Calculated properties

near-interface O interstitial in the m-HfO2(001)/a-SiO2 stack (6.3 Å into the monoclinic HfO2 from interface 1, bonded to 3 Hf + 1 O at charge +2, bonded to 3 Hf at charge -2) was studied in HISS (remark: one site in one model; the defect moves or rebonds away from this site; its depth differs with its charge; the same calculation in HSE06 missed its lab check), where its (0/-2) charge transition level above the VBM of monoclinic HfO2 equals 2.84 eV.